Simulation summary

Formula & System & Theory & Remark & Result \\
\hline
MoOCl₄ on O/Mo(110) at an O precoverage of 6.2 atoms/nm² & 1.12 nm² cell & r2SCAN+rVV10//rev-vdW-DF2 & the same calculation in rev-vdW-DF2 missed its lab check on clean surfaces; an adsorbed state may be short-lived; it may split as it lands & adsorption energy E_ads (negative = bound) -5.69 eV; change in adsorption energy relative to the clean surface (positive = weaker binding) 1.10 eV \\
2,2,6,6-tetramethyl-3,5-heptanedione (enol) adsorbed on Ru(0001), with a quarter layer of O in hcp hollows (2×2) & coverage 0.57 per nm², intact & rev-vdW-DF2 & not checked against measurements & adsorption energy (negative if bound) -1.01 eV \\
1,2,4-triazole adsorbed on amorphous SiO2 with 4.1 F per nm² & coverage 0.69 per nm², intact & r2SCAN+rVV10 & not checked against measurements; one small patch, and a learned potential made the glass; the surface is metastable, as it has a lower form & adsorption energy (negative if bound) -0.64 eV \\
SOCl₂-adsorbed hydroxylated m-HfO₂ (1̄11) surface, 2.3 bridging and 2.3 terminal OH groups/nm² & coverage 0.76 per nm², intact & rev-vdW-DF2//r2SCAN+rVV10 & not checked against measurements; partly dissociated, with a bond stretched by over 18%; at best metastable, as a reacted form is lower in r2SCAN+rVV10 & adsorption energy (negative if bound) -1.12 eV \\